Ag4MnSb2S6 in P21/c, (001) surface, ending in S over Sb, from the bulk band edges | HSE06 hybrid DFT | ionization potential: 5.9 eV
YCd4O(BO3)3 in Cm, (010) slab, top layer O, then B, from the bulk band edges | HSE06 hybrid DFT | ionization potential: 9.3 eV
Tl3B3S10 in P-1, (101) slab, top layer Tl, then 2 Tl, from the bulk band edges | HSE06 hybrid DFT | ionization potential: 5.5 eV
strontium indium phosphide (Sr3InP3) in Pnma, (001) slab, top layer Sr, then Sr and P, from the bulk band edges | HSE06 hybrid DFT | ionization potential: 2.6 eV
strontium gallium tungsten oxide (Sr2GaWO6) in P2_1/c, (011) slab, top layer half a plane of Ga, then SrO2, from the bulk band edges | r2SCAN+U | ionization potential: 4.0 eV
magnesium germanium diarsenide in I-42d, (101) slab, top layer half a plane of As, then Mg, from the bulk band edges | HSE06 hybrid DFT | ionization potential: 4.8 eV
rubidium manganese telluride (Rb2MnTe2) in Ibam, (130) slab, top layer Rb, then half a plane of Te and RbTe, from the bulk band edges | r2SCAN+rVV10 | ionization potential: 3.4 eV
magnesium nickel oxide (Mg2NiO3) in C2/m, (111) slab, top layer MgNiO2, then Mg2O2, from the bulk band edges | HSE06 hybrid DFT | ionization potential: 6.0 eV
Co3Sb4O6F6 in R3, (02-21) slab, top layer half a plane of O2F2, then 2 Sb, from the bulk band edges | r2SCAN+U | ionization potential: 6.3 eV
barium titanium arsenide (Ba4TiAs4) in P-43n, (100) slab, top layer 4 Ba (out of Ba4As2), then 2 Ba, 2 As, 4 As and 3 Ti, from the bulk band edges | r2SCAN+rVV10 | ionization potential: 2.7 eV
Ga4Sb3As in P-43m, (100) slab, top layer half a plane of SbAs, then 2 Ga, from the bulk band edges | HSE06 hybrid DFT | ionization potential: 4.9 eV
silver cadmium gallium selenide (AgCd2GaSe4) in I-42m, (001) slab, top layer half a plane of Cd, then 2 Se, from the bulk band edges | r2SCAN+rVV10 | ionization potential: 5.5 eV
CuSb6O8(SO4)2 in P-1, (01-1) slab, top layer O, then OS, from the bulk band edges | HSE06 hybrid DFT | ionization potential: 7.7 eV
vanadium telluride (VTe4) in P4/mcc, (101) slab, top layer Te, then Te and V, from the bulk band edges | HSE06 hybrid DFT | ionization potential: 5.1 eV
cesium gold telluride (CsAuTe) in Pmma, (011) slab, top layer Te, then Cs, from the bulk band edges | r2SCAN+rVV10 | ionization potential: 4.1 eV
zirconium tin oxide (Zr3SnO8) in P-43m, (100) slab, top layer 2 O, then 2 Zr, from the bulk band edges | HSE06 hybrid DFT | ionization potential: 8.8 eV
lutetium copper sulfide (LuCuS2) in P3m1, (10-12) slab, top layer S, then Lu, from the bulk band edges | HSE06 hybrid DFT | ionization potential: 5.4 eV
BiIn2GaS6 in P21/m, (001) surface, ending in S over S and Bi, from the bulk band edges | HSE06 hybrid DFT | ionization potential: 6.6 eV
copper cobalt fluoride (CuCoF4) in Cmmm, (110) slab, top layer F, then Cu, from the bulk band edges | HSE06 hybrid DFT | ionization potential: 8.1 eV
monoclinic dibarium titanate, (011) slab, top layer O, then O and Ba, from the bulk band edges | r2SCAN meta-GGA | ionization potential: 5.1 eV
B1 barium monoselenide, (110) slab, top layer half a plane of BaSe, then BaSe, from the bulk band edges | r2SCAN+rVV10 | ionization potential: 4.6 eV; vs lab value: BaSe (cubic, Fm-3m): ionisation energy 4.7 eV (298 K, photoelectric threshold)
GaMo4Te4Se4 in F-43m, (311) slab, top layer Mo, then 2 Se and Mo, from the bulk band edges | r2SCAN meta-GGA | ionization potential: 4.3 eV
Hg5O4Cl2 in Ibam, (130) surface, ending in Cl over HgO2, from the bulk band edges | r2SCAN meta-GGA | ionization potential: 6.5 eV
SrP2 in P21/c, (010) surface, ending in half a plane of Sr over P, from the bulk band edges | HSE06 hybrid DFT | ionization potential: 3.2 eV